Computed values

When the recoil ejection of SiF3 from the surface of H-terminated Si(100)-(2×1) (one H per dimer atom) after addition of 2.5 HF per nm² (kick along the outward normal to the group SiF3 as a whole, which has 1 Si-Si bond to the surface and whose Si lies 0.93 Å below the highest atom, 1.18 nm² cell at 0 K, one trajectory after a recoil of 4.07 eV) is calculated with r²SCAN molecular dynamics, the ΔE_pot at 17.8 fs is 0.55 eV, the ΔE_pot at 37.3 fs is 1.33 eV, the ΔE_pot at 59.8 fs is 2.13 eV, the ΔE_pot at 91.3 fs is 3.00 eV and the ΔE_pot at 140.8 fs is 3.19 eV.
We ran r²SCAN molecular dynamics on one impact of a neutral 25 eV Ne atom on bare (111) face of Cu (incident along the normal, aimed at a point 0.1 Å from the highest Cu atom, on a line that passes 0.10 Å from Cu at the top and 1.36 Å from Cu 2.1 Å below the top, slab at 0 K, depths below the host's highest atom, negative above it) (remark: the pseudopotentials make the closest collision's repulsion too low; one trajectory, not a mean) and found that its ΔE_pot at 30.9 fs is 4.43 eV, its ΔE_pot at 38.2 fs is 8.92 eV, its ΔE_pot at 45.5 fs is 7.07 eV, its ΔE_pot at 87.6 fs is 9.02 eV and its ΔE_pot at 169.9 fs is 8.12 eV.